compound	symmetry	system	theory	remark	change in the relaxed work of separation per Pd atom (its segregation energy from the crystal to the new surface, negative if it embrittles) [eV]	relative change in the relaxed work of separation (from the pure crystal's) [%]
Mo	No. 229	decohesion at a (100) layer of palladium atoms substituting for molybdenum, 2.52 Pd per nm² or 1 per 4 primitive cells of the plane, neutral cell, cut between atomic planes 1.58 Å apart	r²SCAN+rVV10 on r²SCAN geometries	the same calculation in r2SCAN missed its lab check; r2SCAN probably overstates the clean faces' magnetism	-2.38	-12.8